First-principles data

1. In3Ga3N4Sb2 (space group Cm, monoclinic), (100) biaxial strain, ε = +3%: PBEsol lattice parameter a 12.51 Å, cell parameter along the b axis 3.574 Å, lattice parameter c 10.55 Å, calculated density 6.417 g/cm³, mean distance to the closest neighbouring atom 2.138 Å, minimum first-shell coordination distance d_min of In 2.143 Å
2. MgSiN2 (space group P3m1, trigonal), (0001) biaxial strain, ε = +0.5%: PBE lattice parameter a 3.124 Å, lattice parameter c 5.294 Å, calculated density 2.984 g/cm³, mean distance to the closest neighbouring atom 1.797 Å, minimum first-shell coordination distance d_min of Si 1.647 Å, longest center-to-vertex distance in the Si coordination polyhedron 1.647 Å; vs lab value: unstrained MgSiN2 (Pna21): density 3.12 g/cm³ (X-ray density, X-ray powder diffraction)
3. Tl2NiVO4 (space group Imma): PBE+U lattice parameter a 6.501 Å, cell parameter along the b axis 7.065 Å, lattice parameter c 9.580 Å
4. ScVSi2 (space group Pmn21, orthorhombic), (001) biaxial strain, ε = -2%: PBE lattice parameter a 3.548 Å, cell parameter along the b axis 6.619 Å, lattice parameter c 5.117 Å, calculated density 4.203 g/cm³, mean distance to the closest neighbouring atom 2.464 Å, minimum first-shell coordination distance d_min of Si 2.380 Å
5. SnWO5 (space group Amm2): PBEsol lattice parameter a 3.809 Å, cell parameter along the b axis 3.793 Å, lattice parameter c 13.55 Å, calculated density 6.491 g/cm³, mean distance to the closest neighbouring atom 1.897 Å
6. SnHf3O8 (space group P3m1, trigonal), (0001) biaxial strain, ε = +1.5%: LDA lattice parameter a 6.365 Å, lattice parameter c 10.02 Å, calculated density 3.696 g/cm³, mean distance to the closest neighbouring atom 1.921 Å, minimum first-shell coordination distance d_min of Sn 1.922 Å, longest center-to-vertex distance in the Sn coordination polyhedron 1.929 Å
7. Ti2GaAl (space group Pmm2), -1.5% uniaxial strain along [100]: LDA lattice parameter a 2.721 Å, cell parameter along the b axis 5.527 Å, lattice parameter c 11.88 Å, calculated density 5.366 g/cm³, mean distance to the closest neighbouring atom 2.721 Å, minimum first-shell coordination distance d_min of Ti 2.721 Å
8. NaBiHf2O6 (space group P4/mmm), at 5 GPa: r2SCAN lattice parameter a 4.019 Å, lattice parameter c 8.126 Å, calculated density 8.667 g/cm³, mean distance to the closest neighbouring atom 2.171 Å, minimum first-shell coordination distance d_min of Hf 2.003 Å, longest center-to-vertex distance in the Hf coordination polyhedron 2.060 Å